{"formula": "rhombohedral YOF", "sg": "R-3m", "case": "N replacing F", "xc": "r²SCAN with HSE06 band edges", "remark": "the host's gap may be too narrow", "ε(2+/3+) − E_v [eV]": 1.35, "E_c − ε(2+/3+) [eV]": 5.28, "ε(+/2+) − E_v [eV]": 2.02, "E_c − ε(+/2+) [eV]": 4.61, "ε(−/+) − E_v [eV]": 2.77, "E_c − ε(−/+) [eV]": 3.86}
{"formula": "an adatom of Na on free-standing monolayer 1T-PtSe2", "xc": "DFT-HSE06", "remark": "depends on the cell's size; such values missed their lab check", "ε(0/+) − E_v [eV]": 1.42, "E_c − ε(0/+) [eV]": 0.56, "vacuum-referenced (+1/0) charge transition level [eV]": -4.71, "ε(−/0) − E_v [eV]": 2.15, "E_c − ε(−/0) [eV]": -0.17, "vacuum-referenced (0/-1) charge transition level [eV]": -3.98}
{"formula": "single Ru atom inserted into an amorphous SiCN:H network with 39 at.% H", "case": "ensemble mean over amorphous models, lowest-energy site in each", "xc": "HSE06 on r²SCAN geometries", "remark": "not checked against measurements; the glass is a bond-switching model; charge or spin leaves the guest in some cells; an electronic state is unsure; inside a band", "ε(2+/3+) − E_v [eV]": -0.84}
{"formula": "wurtzite ZnO", "sg": "P63mc", "case": "P replacing O", "xc": "G₀W₀@r²SCAN + r²SCAN relaxation energies", "remark": "the host's gap may be too narrow; not converged with the cell's size; not checked against measurements", "ε(−/0) − E_v [eV]": 2.08, "lab value": "ZnO (P63mc): defect level above the valence band = 130 meV, or 0.13 eV (for P, acceptor, P on O site)"}
{"formula": "C-for-B substitution in a suspended h-BN monolayer", "xc": "DFT-HSE06", "remark": "such values missed their lab check", "ε(0/+) − E_v [eV]": 3.02, "vacuum-referenced (+1/0) charge transition level [eV]": -3.54, "ε(−/0) − E_v [eV]": 5.86, "vacuum-referenced (0/-1) charge transition level [eV]": -0.71}
{"formula": "Sb_Sn point defect in suspended monolayer SnO", "xc": "DFT-HSE06", "remark": "the defect holds the carrier little better than the perfect sheet does; such values missed their lab check", "ε(2−/−) − E_v [eV]": 3.52, "E_c − ε(2−/−) [eV]": 0.47, "vacuum-referenced (-1/-2) charge transition level [eV]": -2.58}
{"formula": "ceria (CeO2)", "sg": "Fm-3m", "case": "Ga replacing Ce", "xc": "r²SCAN with HSE06 band edges", "remark": "r2SCAN misplaces the host's 4f levels; the host's gap may be too narrow; the carriers probably lie mostly on the host's atoms; this method missed its lab check", "ε(2+/3+) − E_v [eV]": 0.56, "E_c − ε(2+/3+) [eV]": 3.07, "ε(+/2+) − E_v [eV]": 0.98, "E_c − ε(+/2+) [eV]": 2.65, "ε(−/+) − E_v [eV]": 1.47, "E_c − ε(−/+) [eV]": 2.16}
{"formula": "β-Si3N4", "case": "P replacing Si paired with C replacing N, lowest-energy structure taken separately for each charge", "xc": "DFT-r2SCAN", "remark": "the pair may not be bound; not checked against measurements", "ε(2−/0) − E_v [eV]": 4.10, "pressure dependence of the (0/-2) level above E_V, d(E_T − E_V)/dP [meV/GPa]": 19, "d[E_C − ε(0/-2)]/dP [meV/GPa]": -4}
{"formula": "zinc-blende ZnS", "sg": "F-43m", "case": "interstitial H, in its lowest form at each charge", "xc": "DFT-HSE06", "remark": "not checked against measurements", "ε(−/+) − E_v [eV]": 2.26, "pressure dependence of the (+1/-1) level above E_V, d(E_T − E_V)/dP [meV/GPa]": -33, "d[E_C − ε(+1/-1)]/dP [meV/GPa]": 96}
{"formula": "wurtzite AlN", "sg": "P63mc", "case": "Pd on Al's site, in its lowest form at each charge", "xc": "DD-r²SCAN", "remark": "not checked against measurements", "ε(0/+) − E_v [eV]": 1.50, "pressure dependence of the (+1/0) level above E_V, d(E_T − E_V)/dP [meV/GPa]": 11, "d[E_C − ε(+1/0)]/dP [meV/GPa]": 32}
{"formula": "V_Mo substitution paired with a neighbouring S vacancy in unsupported monolayer 2H-MoS2", "xc": "rev-vdW-DF2", "remark": "such values missed their lab check", "ε(2−/−) − E_v [eV]": 2.59, "E_c − ε(2−/−) [eV]": -0.86, "vacuum-referenced (-1/-2) charge transition level [eV]": -3.57}
{"formula": "sellaite (MgF2)", "case": "Cl replacing F", "xc": "DD-RSH-CAM", "remark": "a charge may not be stable; the host's gap may be too wide", "ε(0/+) − E_v [eV]": 4.58, "E_c − ε(0/+) [eV]": 9.63}
{"formula": "CuAu-I ordered InGaAs2", "case": "Nb replacing Ga, N↑ − N↓ equivalent to 1 μB at q = +1 and 2 μB at q = 0", "xc": "DFT-r2SCAN", "remark": "this method missed its lab check", "ε(0/+) − E_v [eV]": 0.29, "E_c − ε(0/+) [eV]": 0.01}
{"formula": "HfZrO4", "sg": "Pc", "case": "Y replacing Hf, N↑ − N↓ equivalent to 1 μB at q = 0 and 0 μB at q = -1", "xc": "HISS", "remark": "the same atoms are lower as another defect; the host itself traps this carrier about as well; this method missed its lab check", "ε(−/0) − E_v [eV]": 1.07, "E_c − ε(−/0) [eV]": 5.42}
{"formula": "3C-SiC", "sg": "F-43m", "case": "vacancy of Si, net spin 0 μB at charge 0 and 1 μB at charge -1, in a metastable form at charge -1", "xc": "HISS", "remark": "the spin is unsure; may be a broken-symmetry spin state; this method missed its lab check", "ε(−/0) − E_v [eV]": 2.09, "E_c − ε(−/0) [eV]": 0.67}
{"formula": "W substitutional at the Se site of freestanding single-layer 2H-WSe2", "xc": "r²SCAN+rVV10 with spin–orbit coupling", "remark": "such values missed their lab check", "ε(−/0) − E_v [eV]": 0.97, "E_c − ε(−/0) [eV]": 0.44, "vacuum-referenced (0/-1) charge transition level [eV]": -4.12}
{"formula": "ZnInGaO4", "sg": "R3m", "case": "Re replacing Zn", "xc": "r²SCAN with HSE06 band edges", "remark": "spin-orbit coupling matters here, and is left out; less sure for a partly filled d or f shell; an unsure finite-size correction; the host's gap may be too narrow", "ε(3+/4+) − E_v [eV]": 0.91, "E_c − ε(3+/4+) [eV]": 2.11, "ε(2+/3+) − E_v [eV]": 2.45, "E_c − ε(2+/3+) [eV]": 0.58}
{"formula": "hexagonal La2O3", "sg": "P-3m1", "case": "Cr replacing La, lowest-energy structure taken separately for each charge", "xc": "DFT-HSE06", "remark": "not checked against measurements", "ε(0/+) − E_v [eV]": 2.86, "pressure dependence of the (+1/0) level above E_V, d(E_T − E_V)/dP [meV/GPa]": -16, "d[E_C − ε(+1/0)]/dP [meV/GPa]": 21}
{"formula": "polar orthorhombic HfO2", "sg": "Pca21", "case": "Co in an interstitial position", "xc": "DFT-HSE06", "remark": "a lower state may be missing; less sure for a partly filled d or f shell; the host's gap may be too narrow; this method missed its lab check", "ε(2+/3+) − E_v [eV]": 1.54, "E_c − ε(2+/3+) [eV]": 4.53, "ε(+/2+) − E_v [eV]": 2.80, "E_c − ε(+/2+) [eV]": 3.28, "ε(0/+) − E_v [eV]": 4.38, "E_c − ε(0/+) [eV]": 1.69}
{"formula": "tungstenite (WS2)", "sg": "P63/mmc", "case": "Ni replacing W", "xc": "r²SCAN+rVV10 with HSE06 band edges", "remark": "less sure for a partly filled d or f shell; a charge may not be stable; a lower state may be missing; this method missed its lab check", "ε(2−/−) − E_v [eV]": 1.34, "E_c − ε(2−/−) [eV]": 0.24}
{"formula": "Mo substitutional at the Se site of freestanding single-layer 2H-MoSe2", "xc": "dielectric-dependent range-separated hybrid r²SCAN", "remark": "such values missed their lab check", "ε(0/+) − E_v [eV]": 0.72, "E_c − ε(0/+) [eV]": 1.72, "vacuum-referenced (+1/0) charge transition level [eV]": -5.27, "ε(−/0) − E_v [eV]": 1.63, "E_c − ε(−/0) [eV]": 0.80, "vacuum-referenced (0/-1) charge transition level [eV]": -4.35}
{"formula": "corundum (Al2O3)", "case": "As replacing Al", "xc": "G₀W₀@r²SCAN + r²SCAN relaxation energies", "remark": "the host's gap may be too narrow; not converged with the cell's size; not checked against measurements", "ε(0/2+) − E_v [eV]": 4.39, "ε(−/0) − E_v [eV]": 6.91, "ε(2−/−) − E_v [eV]": 7.26}
{"formula": "m-ZrO2", "case": "Cr in an interstitial position", "xc": "DD-RSH-CAM", "remark": "a lower state may be missing; less sure for a partly filled d or f shell; a charge may not be stable; this method missed its lab check", "ε(0/+) − E_v [eV]": 5.60, "E_c − ε(0/+) [eV]": 0.68, "ε(−/0) − E_v [eV]": 5.74, "E_c − ε(−/0) [eV]": 0.55}
{"formula": "rutile TiO2", "case": "F in an interstitial position", "xc": "DFT-HSE06", "remark": "a lower state may be missing; the guest may have taken a host atom's site; the host's gap is unsure; this method missed its lab check", "ε(−/+) − E_v [eV]": 2.05, "E_c − ε(−/+) [eV]": 1.36}